Calculated properties

[ωB97M-V//ωB97X-D3(BJ)] the gas-phase protolysis GeH2(OCH3)2 + CH3OH → GeH(OCH3)3 + H2: 298 K reaction enthalpy = -37.4 kJ mol⁻¹, Gibbs free energy of reaction at 100 °C and 1 bar = -22.6 kJ mol⁻¹, Gibbs free energy of reaction at 200 °C and 1 bar = -18.5 kJ mol⁻¹, Gibbs free energy of reaction at 300 °C and 1 bar = -14.5 kJ mol⁻¹, Gibbs free energy of reaction at 400 °C and 1 bar = -10.8 kJ mol⁻¹